First-principles data

| formula | case | functional | remark | result |
|---|---|---|---|---|
| amorphous In-Ga-Zn-O (In:Ga:Zn = 2:1:3) | O atom (neighbours Ga at 1.84 Å (which has 4 O), Zn at 1.87 Å (4 O), In at 2.19 Å (6 O); 2.65 Å from the defect) at an O vacancy (charge +2; the missing O was bonded to 2 In and 1 Zn; nearest metals In at 2.3 Å, In at 2.5 Å, Zn at 2.8 Å, Ga at 2.9 Å and Ga at 3.0 Å), broadened by 1 eV, energy scale aligned to the experimental peak of ZnO | LAK with a full core hole on r2SCAN geometries | such values missed their lab check; a learned potential made the glass | O K-edge absorption threshold (taken at a cross-section of 0.25 Mb) 531.89 eV; center of mass of the O K-edge XAS spectrum between 528 and 548 eV 538.45 eV; energy position of peak 1 of 2 in the O K-edge X-ray absorption near-edge structure 534.2 eV; energy of the 2nd of 2 peaks in the O K-edge XANES 545.1 eV |
| amorphous In-Ga-Zn-O (In:Ga:Zn = 1:4:1) | O atom (neighbours Ga at 1.82 Å (which has 4 O), Ga at 1.87 Å (5 O), Zn at 1.94 Å (4 O)), quenched, defect-free, sample ID 6, 1 eV broadening applied, energy calibrant: measured ZnO peak | r2SCAN with a full core hole | such values missed their lab check; a learned potential made the glass | O K-edge absorption threshold (taken at a cross-section of 0.25 Mb) 532.25 eV; center of mass of the O K-edge XAS spectrum between 528 and 548 eV 538.76 eV; energy position of peak 1 of 4 in the O K-edge X-ray absorption near-edge structure 535.6 eV; energy of the 2nd of 4 peaks in the O K-edge XANES 538.8 eV; photon energy at the 3rd of 4 O K-edge absorption maxima 541.7 eV; 4th peak energy in O K-XANES (of 4 peaks) 544.2 eV |